A Ge substitutional on In (GeIn) in indium phosphide (in the q = +1 charge state) was studied in HSE06 hybrid DFT, where its separation between the germanium atom and each of its 4 nearest phosphorus atoms equals 2.39 Å and its longitudinal force constant ΦL(Ge–P) for the 4 P atoms nearest to Ge equals 5.7 eV/Å².